Task: estimate the hybrid DFT (HSE06) result for a Ga vacancy with added H near the interface of amorphous SiO2 on β-Ga2O3(-201) (2.5 Å deep, β-Ga$_{2}$O$_{3}$ side of interface 1) (remark: one site in one model; includes a wider rearrangement of the stack; not checked against measurements).
Answer: binding energy (positive if bound) relative to interstitial H 5.2 Å into the β-Ga2O3 (Fermi level at the VBM of β-Ga2O3) -1.07 eV and binding energy (positive if bound) relative to interstitial H 5.2 Å into the β-Ga2O3 (Fermi level at mid-gap of β-Ga2O3) 0.29 eV

Task: estimate the PBEsol on HSE06 geometries result for the Re$_{Ga}$ defect in monoclinic InGaZnO$_{4}$ in P2/m (Ga and Zn ordered in rows, charge +1, spin 3/2, about C1 symmetry, nucleus: In with 6 O at 2.14 to 2.24 Å, 3.64 Å from the atom with the most spin) (remark: the isotropic part lacks core polarization).
Answer: A$_{iso}$(¹¹⁵In) 53.5 MHz and axial hyperfine parameter b for indium-115 (with A∥ = a + 2b) 1.70 MHz

Task: estimate the PBEsol on HSE06 geometries result for Ge on Al's site next to S on N's site in wurtzite AlN in P63mc (charge +1, spin 1/2, about Cs symmetry, nucleus: Al with 4 N at 1.89 to 1.90 Å, 3.33 Å from the atom with the most spin) (remark: this charge is never the stable one).
Answer: ²⁷Al nuclear quadrupole coupling constant (NQCC) 1.31 MHz and Voronoi spin population of the atom 0.015 electrons

Task: estimate the rev-vdW-DF2 result for Sn substituting for one Si atom at a depth of 0.4 Å in Si-terminated ZrSi$_{2}$(021) (setting with b > a > c).
Answer: Sn height above the topmost atoms of the clean surface 0.08 angstrom, Sn displacement from the ideal lattice site 0.49 angstrom, nearest Sn–Si separation 2.83 angstrom, nearest Sn–Zr separation 2.98 angstrom, net Bader charge of Sn -0.20 e and maximum host-atom displacement 0.07 angstrom

Task: estimate the hybrid DFT (HSE06) result for Ga on As's site next to S on As's site in zinc-blende GaAs in F-43m (in its lowest form at each charge).
Answer: ε(0/−) − E$_{v}$ 0.51 eV, pressure coefficient of the (0/-1) transition level relative to the valence band maximum 4 meV/GPa and pressure derivative of the (0/-1) level depth below the conduction-band minimum 113 meV/GPa

Q: What does HISS give for the Pd$_{Mg}$ defect in B1 MgO (total magnetic moment 2 μB for q = 0 and 1 μB for q = -1) (remark: this method missed its lab check)?
A: The ε(0/−) − E$_{v}$ is 4.88 eV and the E$_{c}$ − ε(0/−) is 2.93 eV.

Q: What does RPBE at r²SCAN's lattice give for a nearest-neighbor Si$_{Hf}$–C$_{O}$ pair in polar orthorhombic HfO$_{2}$ in Pca2$_{1}$ (charge +2, at a 4-fold site of O, C1 symmetry, local vibrational mode: the 3rd highest of 3, shared by the defect's C and Si) (remark: its lab check passed, but had no case like this; the structure may be metastable in r2SCAN)?
A: The harmonic mode frequency ω (96-site supercell, Brillouin zone sampled at one point) is 834 cm⁻¹.

Task: estimate the r²SCAN+rVV10 result for the reaction (O)2Ti(NMe2)2* + H2O → (O)2Ti(NMe2)(OH)* + HNMe2 (co-reactant's ligand exchange; following O-H* + Ti(NMe2)4 → O-Ti(NMe2)3* + HNMe2 and then O-H* + O-Ti(NMe2)3* → (O)2Ti(NMe2)2* + HNMe2; the grafted Ti is bonded to two O of the surface) on hydroxylated anatase TiO$_{2}$(001) with 4.7 terminal OH/nm² (A = 1.28 nm² per surface cell) (remark: this method missed its lab check on barriers; the starting fragment isn't quite the equation's).
Answer: saddle-point energy relative to the separated reactants -0.24 eV, reverse barrier from the adsorbed products 1.00 eV and overall reaction barrier, maximum energy rise from any state to a subsequent state, including product desorption 0.98 eV

Q: What does DFT (r2SCAN) give for MgZnO$_{2}$ (Pmc2₁) containing 6.6×10²⁰ cm⁻³ Hf dopants on Mg sites (Hf occupancy of 3.12% of the Mg sites) (ordered alloy, periodic dopants in charge state q = 0, undoped lattice parameters from r2SCAN, w/o SOC) (remark: not checked against measurements)?
A: The height of the Fermi level above the conduction band bottom for rigid-band doping of the pure crystal to the same free-electron density is 1.096 eV and the Fermi-level density of states N(E$_{F}$) for the same number of electrons in rigid host bands is 2.3e+21 per eV per cm³.

Task: estimate the r²SCAN+rVV10//rev-vdW-DF2 result for the decomposition of adsorbed Ru(acac)3 to adsorbed Ru(acac)2 and adsorbed acetylacetonate on the ruthenium (0001) surface precovered with 12.6 silicon atoms per square nanometer (1.59 nm² cell, acac: acetylacetonate) (remark: the same calculation in rev-vdW-DF2 missed its lab check on clean surfaces' barriers; the surface itself rearranges; an adsorbed state may be short-lived; the layer has a lower arrangement that the search missed; the search may have missed a lower arrangement of the layer; the path may rise further; only an estimate, as no saddle converged).
Answer: activation energy from the adsorbed reactant 0.64 eV

Q: What does r²SCAN-D4/SMD//B3LYP-D4 give for hydrolysis of the Si–N bond in the SiBN cluster model SiF$_{3}$-NHBH$_{2}$ by H2O in aqueous solution (pure water, 3 explicit water molecules added, via the associative pathway) (remark: this method missed its lab check; ωB97M-V's Si-N barriers are far below those from measured etch rates)?
A: The largest free energy barrier at 25 °C measured from the reactants or any preceding minimum is 41.3 kJ/mol and the log10 of the per-bond transition state theory rate in s⁻¹ at 25 °C in pure H2O is 5.6.

Q: What does r²SCAN + T-matrix and Boltzmann transport give for La on B's site in BN in F-43m (charge +2, no free-carrier scattering, 1e20 defects/cm³) (remark: this method missed its lab check on dopants that give free carriers; the defect's scattering is probably a little low)?
A: The average inverse relaxation time for phonon-defect scattering at 3 THz (force-constant change ΔK only) is 0.32 ns⁻¹, the average inverse relaxation time for phonon-defect scattering at 4 THz (force-constant change ΔK only) is 1.1 ns⁻¹, the average inverse relaxation time for phonon-defect scattering at 6 THz (force-constant change ΔK only) is 6.2 ns⁻¹, the average inverse relaxation time for phonon-defect scattering at 8 THz (force-constant change ΔK only) is 25 ns⁻¹, the average inverse relaxation time for phonon-defect scattering at 12 THz (force-constant change ΔK only) is 210 ns⁻¹ and the average inverse relaxation time for phonon-defect scattering at 16 THz (force-constant change ΔK only) is 170 ns⁻¹.